compound, symmetry, case, method, density of states within about 0.4 eV of the Fermi energy [states/eV per atom]
BaAuAl6, P4/mmm, "Sn substituting for Al (5-fold site), 1 in 24", DFT-HSE06, 0.224